## La-Ir-Cu-Ga compound LaIrCuGa$_{5}$ (Imm2)
r2SCAN meta-GGA results
spectral extent of optical hyperbolicity: 0.00 eV
absorptive part ε$_{2}$ of the interband dielectric function averaged from 800 to 2500 nm: 43

## calcium nickel aluminum silicide CaNiAlSi$_{2}$ (I$\bar{4}$m2)
r2SCAN meta-GGA results
spectral extent of optical hyperbolicity: 0.00 eV
absorptive part ε$_{2}$ of the interband dielectric function averaged from 800 to 2500 nm: 16

## Mg-Ag compound Mg$_{5}$Ag$_{3}$ (I4/mcm)
r2SCAN meta-GGA results
spectral extent of optical hyperbolicity: 0.00 eV
absorptive part ε$_{2}$ of the interband dielectric function averaged from 800 to 2500 nm: 77

## Hf-Ti-Pt compound HfTiPt$_{2}$ (Amm2)
r2SCAN meta-GGA results
spectral extent of optical hyperbolicity: 0.00 eV
absorptive part ε$_{2}$ of the interband dielectric function averaged from 800 to 2500 nm: 43

## Y-Cu-Ga compound YCu$_{4}$Ga$_{8}$ (I4/mmm)
r2SCAN meta-GGA results
spectral extent of optical hyperbolicity: 0.00 eV
absorptive part ε$_{2}$ of the interband dielectric function averaged from 800 to 2500 nm: 61

## Mn-Fe-Ga compound Mn$_{4}$Fe$_{2}$Ga$_{3}$ (P$\bar{3}$m1)
r2SCAN meta-GGA results
spectral extent of optical hyperbolicity: 0.00 eV
absorptive part ε$_{2}$ of the interband dielectric function averaged from 800 to 2500 nm: 20

## YPt2Al2 (P4/nmm)
r2SCAN meta-GGA results
spectral extent of optical hyperbolicity: 0.00 eV
absorptive part ε$_{2}$ of the interband dielectric function averaged from 800 to 2500 nm: 43

## barium iridium copper antimonide Ba$_{2}$Ir$_{3}$CuSb$_{4}$ (P$\bar{4}$m2)
r2SCAN meta-GGA results
spectral extent of optical hyperbolicity: 0.00 eV
absorptive part ε$_{2}$ of the interband dielectric function averaged from 800 to 2500 nm: 30

## Ca-Pt-In-Ga compound CaPtInGa (Cmc2$_{1}$)
r2SCAN meta-GGA results
spectral extent of optical hyperbolicity: 0.00 eV
absorptive part ε$_{2}$ of the interband dielectric function averaged from 800 to 2500 nm: 26

## Ba-In-Sn compound BaInSn (P$\bar{6}$m2)
r2SCAN meta-GGA results
spectral extent of optical hyperbolicity: 0.16 eV
absorptive part ε$_{2}$ of the interband dielectric function averaged from 800 to 2500 nm: 12

## calcium cobalt silicide CaCoSi$_{2}$ (Cmcm)
r2SCAN meta-GGA results
spectral extent of optical hyperbolicity: 0.00 eV
absorptive part ε$_{2}$ of the interband dielectric function averaged from 800 to 2500 nm: 22

## Mg-In-Sn compound Mg$_{5}$In$_{8}$Sn (I$\bar{4}$)
r2SCAN meta-GGA results
spectral extent of optical hyperbolicity: 0.00 eV
absorptive part ε$_{2}$ of the interband dielectric function averaged from 800 to 2500 nm: 98

## V-Ni-Rh compound V$_{2}$NiRh (P4/mmm)
r2SCAN meta-GGA results
spectral extent of optical hyperbolicity: 0.00 eV
absorptive part ε$_{2}$ of the interband dielectric function averaged from 800 to 2500 nm: 40

## TaAu5 (C2/m)
r2SCAN meta-GGA results
spectral extent of optical hyperbolicity: 0.00 eV
absorptive part ε$_{2}$ of the interband dielectric function averaged from 800 to 2500 nm: 44

## Nb$_{5}$Si$_{2}$P (I4/mcm)
r2SCAN meta-GGA results
spectral extent of optical hyperbolicity: 0.00 eV
absorptive part ε$_{2}$ of the interband dielectric function averaged from 800 to 2500 nm: 43

## Ba-Pt-Cu-Ga compound Ba$_{2}$PtCu$_{6}$Ga (R$\bar{3}$m)
r2SCAN meta-GGA results
spectral extent of optical hyperbolicity: 0.00 eV
absorptive part ε$_{2}$ of the interband dielectric function averaged from 800 to 2500 nm: 32

## calcium iron copper carbide CaFeCuC (P4/nmm)
r2SCAN meta-GGA results
spectral extent of optical hyperbolicity: 0.00 eV
absorptive part ε$_{2}$ of the interband dielectric function averaged from 800 to 2500 nm: 39

## YIr2Ge2 (P4/nmm)
r2SCAN meta-GGA results
spectral extent of optical hyperbolicity: 0.00 eV
absorptive part ε$_{2}$ of the interband dielectric function averaged from 800 to 2500 nm: 32

## gold hafnium nitride AuHfN (I4/mmm)
r2SCAN meta-GGA results
spectral extent of optical hyperbolicity: 0.10 eV
absorptive part ε$_{2}$ of the interband dielectric function averaged from 800 to 2500 nm: 12

## ScIrZn (P-62m)
r2SCAN meta-GGA results
spectral extent of optical hyperbolicity: 0.00 eV
absorptive part ε$_{2}$ of the interband dielectric function averaged from 800 to 2500 nm: 40

## copper gold telluride CuAu$_{2}$Te$_{4}$ (C2/m)
r2SCAN meta-GGA results
spectral extent of optical hyperbolicity: 0.00 eV
absorptive part ε$_{2}$ of the interband dielectric function averaged from 800 to 2500 nm: 51

## YCuGa2 (Cmcm)
r2SCAN meta-GGA results
spectral extent of optical hyperbolicity: 0.00 eV
absorptive part ε$_{2}$ of the interband dielectric function averaged from 800 to 2500 nm: 24

## Mg-Rh-In compound Mg$_{4}$Rh$_{5}$In (P4/mmm)
r2SCAN meta-GGA results
spectral extent of optical hyperbolicity: 0.00 eV
absorptive part ε$_{2}$ of the interband dielectric function averaged from 800 to 2500 nm: 19

## Mg-Ag-In compound Mg$_{4}$Ag$_{3}$In (P4/mmm)
r2SCAN meta-GGA results
spectral extent of optical hyperbolicity: 0.00 eV
absorptive part ε$_{2}$ of the interband dielectric function averaged from 800 to 2500 nm: 40